Calculated properties

Within r²SCAN+rVV10, Sc/V co-doped tetragonal Hf₀.₅Zr₀.₅O₂ (P42/nmc) with 9.38% Sc and 9.38% V on the cation sites (stress-free, one quasi-random Hf13Zr13Sc3V3O64 cell) is found to have an effective coordination of Sc atoms of 6.2, a mean bond length of scandium atoms of 2.140 Å, an effective coordination of Hf atoms of 6.6, a mean bond length of hafnium atoms of 2.132 Å, an effective coordination of Zr atoms of 6.3 and a mean bond length of zirconium atoms of 2.131 Å.
Sc/W co-doped tetragonal Hf₀.₅Zr₀.₅O₂ (P42/nmc) with 12.5% Sc and 6.25% W on the cation sites (stress-free, one quasi-random Hf13Zr13Sc4W2O64 cell) was studied in r²SCAN+rVV10 (remark: the tetragonal cell is distorted, and is tetragonal only on average), where its effective coordination of Sc atoms equals 6.0, its mean bond length of scandium atoms equals 2.137 Å, its effective coordination of Hf atoms equals 6.3, its mean bond length of hafnium atoms equals 2.118 Å, its effective coordination of Zr atoms equals 6.6 and its mean bond length of zirconium atoms equals 2.148 Å.